First-principles data

Task: estimate the HSE result for F_O in α-aluminum oxide (#167) (charge 0, spin 1/2, about C2 symmetry, nucleus: O with 4 Al at 1.87 to 1.99 Å, 1.89 Å from the atom with the most spin, mean of 2 alike) (remark: this charge is never the stable one).
Answer: ¹⁷O principal hyperfine coupling constant (smallest in magnitude) -49.8 MHz, intermediate-magnitude principal value of the ¹⁷O hyperfine tensor -49.9 MHz, ¹⁷O A-tensor eigenvalue of largest magnitude -57.2 MHz and core-polarisation term of the isotropic ¹⁷O HFCC 0.79 MHz

Task: estimate the transition-state theory on r²SCAN+rVV10 result for MoF6 adsorbed on a full inhibitor layer of butanethiol (bound by BuSH → C4H9* + S* + ½ H2; 2.7 per nm²) on clean W(110) (in-plane cell area 1.48 nm²) (remark: not checked against measurements; the inhibitors move aside, over an unknown barrier; with estimated vibrations).
Answer: activation energy for molecular desorption from the Arrhenius equation at 400 °C 2.18 eV, log10 of the prefactor of molecular desorption in s⁻¹ at 400 °C 16.6, log10 of the molecular desorption rate constant in s⁻¹ at 250 °C -4.5, log10 of the molecular desorption rate constant in s⁻¹ at 400 °C 0.3 and log10 of the molecular desorption rate constant in s⁻¹ at 550 °C 3.2

Task: estimate the ωB97M-V/C-PCM//B3LYP-D4 result for the Si–H bond-breaking reaction of Si(SiH3)3–H, a cluster model for Si, with F⁻(aq) (adduct-free direct pathway, 1 M etchant, 3 added explicit waters) (remark: this method missed its lab check).
Answer: ΔG‡ at 25 °C (maximum rise in G from the reactants or any prior minimum) 141.3 kJ mol⁻¹ and log10 of the Eyring rate constant per bond (s⁻¹) at 25 °C and 1 M etchant -12.0

Q: What does PBEsol on HSE06 geometries give for a C dangling bond (backed by three Si) with added F (charge -2; 0.1 Å into the 4H-SiC from the interface at the C face (000-1) of 4H-SiC; nearest its centre are C at 0.7 Å, F at 0.7 Å and Si at 2.2 Å) in a stack of SiO2/4H-SiC (polar faces, model 3) (remark: atoms' shifts narrowly missed their lab check; one small model of the interface)?
A: The C 1s ΔBE due to the defect (initial state, single atom, r = 0.7 Å from the defect centre) is 0.75 eV, the defect-induced Si 2p XPS binding energy shift in the initial-state approximation for the one atom of the lower-valued of 2 types located 2.2 Å from the center of the defect is -1.38 eV, the mean defect-induced chemical shift of the silicon 2p binding energy (initial state, 2 atoms, higher-valued of 2 environments at 2.2 Å from the defect centre) is -0.82 eV, the O 1s ΔBE due to the defect (initial state, single atom, r = 3.0 Å from the defect centre) is -1.21 eV, the defect-induced C 1s XPS binding energy shift in the initial-state approximation for the one atom of the lower-valued of 2 types located 3.1 Å from the center of the defect is -3.71 eV and the defect-induced C 1s XPS binding energy shift in the initial-state approximation for the one atom of the higher-valued of 2 types located 3.1 Å from the center of the defect is -0.82 eV.

Q: What does PBEsol + non-self-consistent spin-orbit coupling on rescaled r²SCAN geometries give for an isolated 0.64 nm thick (110) slab of AlIr (#221) (3 layers of atoms, upper face decorated with ordered nitrogen adatoms (7.9 nm⁻²), J ∥ [1-10], T = 300 K) (remark: not checked against measurements)?
A: The ballistic conductance per unit width at E − E_F = -0.2 eV is 5.57 G₀/nm, the ballistic conductance per unit width at E − E_F = -0.1 eV is 5.28 G₀/nm, the ballistic conductance per unit width at E − E_F = +0.1 eV is 4.62 G₀/nm and the ballistic conductance per unit width at E − E_F = +0.2 eV is 3.44 G₀/nm.

Task: estimate the r²SCAN result for an O atom (bonded to 1 In, 1 Ga and 1 Zn; 3.02 Å from the defect) at an O vacancy holding one H (charge -1; as H on metal; the missing O was bonded to 1 Ga and 2 Zn; nearest metals Zn at 1.6 Å, Ga at 1.7 Å, Zn at 2.1 Å, Zn at 2.8 Å and Zn at 3.7 Å) in amorphous InGaZnO4 of low density (5.24 g/cm³) (remark: not checked against measurements; a learned potential made the glass; it may ionize in a larger cell; metals trap two of the electrons, and in HSE06 such forms are almost never as stable as charge +1; without the cell's charged background, about 0.2 eV higher per unit of positive charge; with the core hole its sign may differ).
Answer: O 1s BE shift (initial state only) vs. mean O BE of the defect-free film -0.31 eV and O 1s binding energy shift without final-state effects, relative to the same atom in the absence of the defect -0.08 eV

Q: What does r²SCAN ΔSCF on r²SCAN+rVV10 geometries give for a surface Ru atom (bonded to 9 Ru, and to C of the adsorbate; 1.2 Å below the adsorbate-free surface's top heavy atom) beside the adsorbed product of the step RuCp2 → Ru(C5H5)* + C5H5* on Ru(0001)-(2×2) with 0.25 ML of O in hcp sites (adsorption density 0.99 nm⁻²) (remark: its lab check passed, but had no case like this; the product may have lower forms)?
A: The ruthenium 3d5/2 electron binding energy below the Fermi level after calibration against a single experimental peak is 279.65 eV, the Ru 3d5/2 binding energy shift relative to the substrate peak is -0.35 eV, the Ru 3d5/2 XPS shift due to initial-state effects, measured from the substrate's own peak is -0.32 eV and the final-state term of ΔE_B(Ru 3d5/2) relative to the substrate peak is -0.03 eV.

Q: What does r²SCAN + Landauer transport give for the Si-terminated fluorite NiSi2(111) / about 10 Å of melt-quenched TiN / Si-terminated fluorite NiSi2(111) junction (most stable of 3 small realizations, stack listed from the bottom, parallel close-packed rows, two leads twin-related) (remark: this method missed its lab check on sharp joins of pure metals; a learned potential made the glass)?
A: The resistance-area product is 9.07 fΩ m², the ⟨R⟩, average electron reflection probability is 83.7 % and the Landauer conductance per unit cross-sectional area is 0.09231 ×10¹⁵ S/m².